Computed values

compound & space group & theory & result \\
\hline
monoclinic YMg$_{3}$Pd & #11 & r2SCAN meta-GGA & nearest neighbours (Mg–Pd) 2.76 Å; nearest neighbours (Y–Pd) 2.87 Å \\
FrY2CuS4 & Cmcm & HSE06 hybrid DFT & calculated band gap 1.97 eV \\
orthorhombic TaNbW & #42 & r2SCAN meta-GGA & elastic constant (C44) 77.2 GPa; elastic constant (C55) 59.1 GPa; elastic constant (C66) 37.1 GPa \\
KZnMnBr5 & C2/c & r2SCAN+U+rVV10 & quadrupole coupling size (Zn) 3.37 MHz; highest NQR line (Zn) 0.974 MHz; field gradient Vzz (Mn) -3.85 ×10²¹ V/m²; field gradient's asymmetry (Mn) 0.46; quadrupole coupling size (Mn) 30.7 MHz; highest NQR line (Mn) 8.87 MHz \\
orthorhombic Ti$_{2}$Ru$_{3}$Ge & #65 & r2SCAN meta-GGA & plasma frequency 1.86 eV; rms Fermi velocity 4.06 ×10⁵ m/s; resistivity times mean free path 61.5 ×10⁻¹⁶ Ω m²; lowest plasma frequency 1.35 eV; highest plasma frequency 2.29 eV; resistivity times mean free path along best axis 44.5 ×10⁻¹⁶ Ω m² \\
triclinic KAg$_{2}$NpCl$_{8}$ & #2 & r2SCAN+U & formation energy -1.47 eV/atom \\
tetragonal Sc$_{4}$NiAl$_{3}$ & #123 & r2SCAN meta-GGA & electrons per atom (filled shells, Sc 3d) 2.0; band centre from the Fermi level (filled shells, Sc 3d) -1.94 eV; electrons per atom (filled shells, Ni 3d) 8.8; band centre from the Fermi level (filled shells, Ni 3d) -2.12 eV; electrons per atom (filled shells, Al 3p) 2.4; band centre from the Fermi level (filled shells, Al 3p) -2.66 eV \\
trigonal MgZn$_{4}$S$_{5}$ & #156 & r2SCAN shifted to the HSE06 gap & refractive index at long wavelengths 2.22; electronic permittivity 4.91; refractive index at 589 nm 2.30; birefringence at long wavelengths 0.008; birefringence at 589 nm 0.008; Abbe number 21 \\